Computed values

r2SCAN+rVV10 run on ZrW2(111) (Fd-3m)/Si2N2O(110) (Cmc2_1) junction finished: shortest interfacial contact distance = 2.24 Å, interface dipole (ID) = -0.93 eV
r2SCAN+rVV10 run on NbIr3(110) (Pm-3m)/NdPdBi(110) (F-43m) junction finished: shortest interfacial contact distance = 2.71 Å, interface dipole (ID) = 1.03 eV
r2SCAN+rVV10 run on YCu5(0001) (P6/mmm)/YPO4(110) (I4_1/amd) junction finished: shortest interfacial contact distance = 2.24 Å, interface dipole (ID) = 0.25 eV
r2SCAN+rVV10 run on MoP(10-10) (P-6m2)/BaTiO3(11-20) (R3m) junction finished: shortest interfacial contact distance = 1.62 Å, interface dipole (ID) = 1.84 eV